compound & symmetry & case & method & remark & result \\
\hline
In-Ga-Zn oxide (amorphous, 3:1:1 metal atomic ratio) & - & In atom (bonded to 5 O; 3.46 Å from the defect) at interstitial H (charge -1; as H on metal; nearest metals In at 1.8 Å, In at 1.9 Å, In at 3.1 Å, In at 3.3 Å and Ga at 3.4 Å) & HSE06 on r2SCAN geometries & such values missed their lab check, which had only other elements; a learned potential made the glass; usually not the lowest form at this charge & ¹¹⁵In nuclear quadrupole coupling constant (C_Q) 120 MHz \\
TiSi2(131) (C54 structure) with mixed Si/Ti termination and subsurface interstitial N & - & axes a < b < c, 1.4 N atoms/nm², most stable site up to 2.15 Å deep & RPBE on rescaled rev-vdW-DF2 geometries & the same calculation in rev-vdW-DF2 missed its lab check on pure metals & energy of absorption per N atom from NH3 gas with release of 3/2 H2 gas (negative if exothermic) 1.11 eV; relative energy (on-surface nitrogen taken as zero) 1.50 eV \\
ferroelectric SrBi2Ta2O9 & - & As_Ta center, with the pure elements as reservoirs & r2SCAN with HSE06 band edges & not checked against measurements & formation energy with the Fermi level at midgap 7.00 eV; stable charge state q at midgap E_F 0.00 e \\
sapphire (Al2O3) & - & C_O–C_O, charge 0, spin 1, about C1 symmetry, nucleus: C with 1 C at 1.43 Å and 3 Al at 1.94 to 2.06 Å, part of the defect and with the most spin & HSE06 hybrid DFT & - & isotropic HFCC for ¹³C 15.8 MHz; b(¹³C) (where A∥ = a + 2b) -17.5 MHz; Voronoi spin population of the atom 0.700 electrons; integrated s spin density inside the atomic PAW sphere 0.017 electrons; net p-electron spin within the atom's projector augmented-wave sphere 0.366 electrons \\
vapor-phase ligand metathesis of WH3Cl2 with SiH4 giving WH4Cl and SiH3Cl & - & - & ωB97X-D3(BJ) & - & activation entropy at 298 K and 1 bar relative to the separated reactants on the doublet surface -141.8 J/(mol K); ZPE(TS) − ΣZPE(isolated reactants) for the doublet path 6.8 kJ/mol \\
amorphous phase of CaMgSi2O6 & - & reaction Mg-O + NH3 → Mg-NH2 + H-O of one molecule with one Mg-O bond, at one 1.97 Å bond picked for a low product, with the attacked Mg bonded to 4 O, and the leaving O to 1 Si and 2 Mg at angles of 112° and 125° to the bond & transition-state theory on r2SCAN+rVV10 & not checked against measurements; a learned potential made the glass; other bonds change too; includes the molecule's move from another atom, where it may react more easily; the attacked bond doesn't fully break; no tunnelling or back reaction & log10 of the pre-exponential factor in s⁻¹ at 25 °C, including the zero-point contribution 14.1; log10 of the pre-exponential factor in s⁻¹ at 400 °C, including the zero-point contribution 13.7; log10 of the pre-exponential factor in s⁻¹ at 900 °C, including the zero-point contribution 13.6 \\
P on Si's site with added H near the interface of SiO2 on Si0.75Ge0.25(001) strained to Si & - & 3.5 Å into the Si0.75Ge0.25 from interface 1 & HSE06 hybrid DFT & one site in one model; one charge is only metastable; the passivant doesn't stay bonded at the defect; this method missed its lab check & thermodynamic charge transition level ε(+1/0) referenced to the Si0.75Ge0.25 valence band maximum -0.06 eV \\
zinc-blende GaAs & F-43m & interstitial Ni, in its lowest form at each charge & HSE06 hybrid DFT & - & hydrostatic strain-induced shift in formation energy for charge state q = +1 at ΔV/V = -1.5%, with E_F at the valence band maximum 51 meV; hydrostatic strain-induced shift in formation energy for charge state q = +1 at ΔV/V = +1.5%, with E_F at the valence band maximum -48 meV; change in defect formation energy at -2% biaxial strain in the (001) plane, most favorable orientation, charge state +1, Fermi level at the VBM 88 meV; change in defect formation energy at +2% biaxial strain in the (001) plane, most favorable orientation, charge state +1, Fermi level at the VBM 7 meV; formation energy at -1% strain under [110] uniaxial stress relative to the unstrained crystal, charge state +1, energetically most favourable orientation, Fermi level at the valence band maximum 68 meV; formation energy at +1% strain under [110] uniaxial stress relative to the unstrained crystal, charge state +1, energetically most favourable orientation, Fermi level at the valence band maximum 2 meV \\
interstitial H near the interface of amorphous La2O3 on amorphous HfO2 & - & 0.1 Å into the amorphous La2O3 from interface 1, bonded to 1 O at charge +1, bonded to 1 Hf + 2 La at charge -1 & TASK & one site in one model; shallow levels aren't counted & stable charge state q at E_F = E_V (amorphous La2O3) 1 e; stable charge state at the CBM of amorphous La2O3 -1 e \\
indium gallium oxide (amorphous, 1 In per 1 Ga) & - & O atom (bonded to 2 In and 1 Ga; 2.99 Å from the defect) at interstitial H (charge -1; as H on metal; nearest metals Ga at 1.5 Å, Ga at 1.7 Å, Ga at 2.9 Å, In at 3.0 Å and In at 3.3 Å) & LAK on r2SCAN geometries & such values missed their lab check; a learned potential made the glass; usually not the lowest form at this charge & ¹⁷O quadrupole coupling constant (C_Q) 4.45 MHz \\
elementary step (CH3)2NNH2* → N(CH3)2* + NH2* over Mo(110) in the presence of 10.7 preadsorbed NH species per nm² & - & 1.12 nm² cell & harmonic transition-state theory on RPBE//rev-vdW-DF2 & any barrier to entering the layer is left out; may be too fast, as any rise to the separated fragments isn't counted; further bonds break past the saddle & decadic logarithm of the reactive sticking coefficient at 300 °C in the absence of blocking by the layer -14.0 \\
amorphous In-Ga-Zn oxide (In:Ga:Zn = 2:1:2) & - & H atom (neighbours Zn at 1.70 Å (which has 3 O), Zn at 1.71 Å (3 O); nearest O at 2.62 and 2.65 Å) at an O vacancy with one H 2.3 Å away (charge -1; as H on metal; the missing O was bonded to 2 In and 1 Zn; the metals nearest to the vacant site are In at 1.6 Å, In at 1.8 Å, Zn at 2.3 Å, Zn at 2.8 Å and Zn at 3.3 Å) & LAK on r2SCAN geometries & such values missed their lab check, which had only other elements; a learned potential made the glass; metals trap two of the electrons, and in HSE06 such forms are almost never as stable as charge +1 & C_Q(²H) 0.052 MHz; quadrupolar asymmetry 0.59 \\